Computed values

Q: What does PET-MAD-S 1.6 (machine-learned potential) give for Pd2CuAl (I4/mmm)?
A: The elastic constant C44 is 90.52 GPa, the Poisson's ratio (Hill average) is 0.369, the longitudinal speed of sound in a polycrystal is 4.656 km/s, the transverse speed of sound in a polycrystal is 2.118 km/s and the elastic Debye temperature is 298.0 K.

Q: What does DFT (PBEsol) give for Cs2MgMnF6 (P4/mmm)?
A: The elastic constant C44 is 41.37 GPa, the highest zone-centre vibration of the computed cell is 386.8 cm⁻¹, the largest spin moment on one atom is 4.564 μB, the Poisson's ratio (Hill average) is 0.283, the longitudinal speed of sound in a polycrystal is 4.856 km/s and the transverse speed of sound in a polycrystal is 2.671 km/s.

Task: estimate the MACE-MPA-0 (machine-learned potential) result for Zn3Al4Ga (R-3m).
Answer: elastic constant C44 24.95 GPa, highest zone-centre vibration of the computed cell 255.2 cm⁻¹, Poisson's ratio (Hill average) 0.392, longitudinal speed of sound in a polycrystal 4.337 km/s, transverse speed of sound in a polycrystal 1.829 km/s and elastic Debye temperature 242.8 K

Task: estimate the SevenNet-0 (machine-learned potential) result for NiPd2Zn3 (P4/mmm) (remark: doubtful: it relaxed to a cell whose proportions differ from the given one's by over 8%).
Answer: elastic constant C44 48.78 GPa and Poisson's ratio (Hill average) 0.422

Task: estimate the r2SCAN meta-GGA result for LiSrSb (P4/nmm).
Answer: elastic constant C44 27.62 GPa, Poisson's ratio (Hill average) 0.207, longitudinal speed of sound in a polycrystal 4.037 km/s, transverse speed of sound in a polycrystal 2.453 km/s and elastic Debye temperature 266.2 K

Task: estimate the PET-MAD-S 1.6 (machine-learned potential) result for ScRhPtSn (I-4m2).
Answer: elastic constant C44 65.83 GPa, Poisson's ratio (Hill average) 0.358, longitudinal speed of sound in a polycrystal 4.262 km/s, transverse speed of sound in a polycrystal 2.007 km/s and elastic Debye temperature 261.8 K

Task: estimate the PET-OMat-S (machine-learned potential) result for Cd2Zn3S2Te3 (R3m).
Answer: elastic constant C44 13.88 GPa, Poisson's ratio (Hill average) 0.327, longitudinal speed of sound in a polycrystal 3.651 km/s, transverse speed of sound in a polycrystal 1.853 km/s and elastic Debye temperature 203.2 K

Q: What does PET-OMat-S (machine-learned potential) give for Ag7Al (I4/mmm)?
A: The elastic constant C44 is 37.63 GPa, the Poisson's ratio (Hill average) is 0.382, the longitudinal speed of sound in a polycrystal is 3.619 km/s, the transverse speed of sound in a polycrystal is 1.583 km/s and the elastic Debye temperature is 205.1 K.

Task: estimate the PET-MAD-S 1.6 (machine-learned potential) result for ScZrCu4Ga2 (P-6m2).
Answer: elastic constant C44 58.68 GPa, Poisson's ratio (Hill average) 0.287, longitudinal speed of sound in a polycrystal 5.113 km/s, transverse speed of sound in a polycrystal 2.796 km/s and elastic Debye temperature 375.4 K

Task: estimate the r²SCAN+D3(BJ) result for H3SeBr (R3m) (remark: doubtful: it relaxed to a cell whose proportions differ from the given one's by over 8%).
Answer: elastic constant C44 9.52 GPa and Poisson's ratio (Hill average) 0.302

Task: estimate the PET-OMat-S (machine-learned potential) result for Zr4MoGe3 (I4/mcm).
Answer: elastic constant C44 29.21 GPa, Poisson's ratio (Hill average) 0.318, longitudinal speed of sound in a polycrystal 5.253 km/s, transverse speed of sound in a polycrystal 2.717 km/s and elastic Debye temperature 341.6 K

Task: estimate the PET-OMat-S+D3(BJ) (machine-learned potential) result for FeCuO3 (R-3) (remark: not the ground state).
Answer: elastic constant C44 83.26 GPa, Poisson's ratio (Hill average) 0.315, longitudinal speed of sound in a polycrystal 7.150 km/s, transverse speed of sound in a polycrystal 3.718 km/s and elastic Debye temperature 575.0 K

Task: estimate the DFT (PBEsol) result for WMoAl2N4 (P3m1).
Answer: elastic constant C44 74.90 GPa, Poisson's ratio (Hill average) 0.320, longitudinal speed of sound in a polycrystal 7.208 km/s, transverse speed of sound in a polycrystal 3.712 km/s and elastic Debye temperature 555.5 K

Q: What does MACE-MPA-0 (machine-learned potential) give for ScIn4N5 (I4/m)?
A: The elastic constant C44 is 109.7 GPa, the Poisson's ratio (Hill average) is 0.273, the longitudinal speed of sound in a polycrystal is 6.284 km/s, the transverse speed of sound in a polycrystal is 3.511 km/s and the elastic Debye temperature is 498.7 K.

Task: estimate the PET-OMat-S (machine-learned potential) result for SrIrCoO6 (P312).
Answer: elastic constant C44 36.26 GPa, Poisson's ratio (Hill average) 0.310, longitudinal speed of sound in a polycrystal 4.994 km/s, transverse speed of sound in a polycrystal 2.619 km/s and elastic Debye temperature 366.4 K

Task: estimate the AM05 result for RbVN2 (Fd-3m).
Answer: elastic constant C44 52.39 GPa and Poisson's ratio (Hill average) 0.343

Q: What does MACE-MPA-0 (machine-learned potential) give for V3Cr2Al2 (R-3m)?
A: The elastic constant C44 is 65.05 GPa, the Poisson's ratio (Hill average) is 0.296, the longitudinal speed of sound in a polycrystal is 6.649 km/s, the transverse speed of sound in a polycrystal is 3.577 km/s and the elastic Debye temperature is 499.6 K.

Q: What does MACE-MPA-0 (machine-learned potential) give for Y2PtAl (P4/mmm)?
A: The elastic constant C44 is 41.07 GPa, the Poisson's ratio (Hill average) is 0.324, the longitudinal speed of sound in a polycrystal is 4.148 km/s, the transverse speed of sound in a polycrystal is 2.115 km/s and the elastic Debye temperature is 249.3 K.

Q: What does PET-OMat-S (machine-learned potential) give for MnRh2Al3 (P4/mmm)?
A: The elastic constant C44 is 112.8 GPa, the Poisson's ratio (Hill average) is 0.259, the longitudinal speed of sound in a polycrystal is 6.134 km/s, the transverse speed of sound in a polycrystal is 3.499 km/s and the elastic Debye temperature is 488.5 K.

Task: estimate the MACE-MPA-0 (machine-learned potential) result for Sc3O (R-3c).
Answer: elastic constant C44 52.25 GPa, Poisson's ratio (Hill average) 0.263, longitudinal speed of sound in a polycrystal 6.719 km/s, transverse speed of sound in a polycrystal 3.811 km/s and elastic Debye temperature 483.4 K

Task: estimate the r2SCAN meta-GGA result for Sr2NH (P-3m1).
Answer: elastic constant C44 12.87 GPa, Poisson's ratio (Hill average) 0.251, longitudinal speed of sound in a polycrystal 4.242 km/s, transverse speed of sound in a polycrystal 2.445 km/s and elastic Debye temperature 299.4 K

Task: estimate the MACE-MPA-0 (machine-learned potential) result for FePt4Pd (P4/mmm).
Answer: elastic constant C44 87.21 GPa, Poisson's ratio (Hill average) 0.354, longitudinal speed of sound in a polycrystal 4.362 km/s, transverse speed of sound in a polycrystal 2.071 km/s and elastic Debye temperature 280.6 K

Q: What does MACE-MPA-0 (machine-learned potential) give for NiSnSb (R-3m)?
A: The elastic constant C44 is 34.81 GPa and the Poisson's ratio (Hill average) is 0.408.

Q: What does DFT (PBEsol) give for tetragonal WO3 (P4/nmm)?
A: The elastic constant C44 is 60.78 GPa, the Poisson's ratio (Hill average) is 0.273, the longitudinal speed of sound in a polycrystal is 6.810 km/s, the transverse speed of sound in a polycrystal is 3.805 km/s and the elastic Debye temperature is 524.0 K.
Experimentally, WO3 (phase not stated) has a Debye temperature of 380 K (1 to 55 K, calorimetric, heat capacity).